Simulation summary

- Ti-doped InGaZnO<sub>4</sub> (R3m, 4% of Ga sites, 4.9×10²⁰ cm⁻³), gallium and zinc occupying different crystal layers, neutral dopant superlattice, r2SCAN cell parameters of the undoped host, SOC excluded: r²SCAN (remark: not checked against measurements) mean energy of the Ti d level in the conduction band (above the valence band edge) 3.44 eV, bottom of the Ti d level in the conduction band (above the valence band edge) 3.12 eV, top of the Ti d level in the conduction band (above the valence band edge) 3.81 eV, filling of the Ti d level in the conduction band 0.0 %, share on Ti of the Ti d level in the conduction band 68 %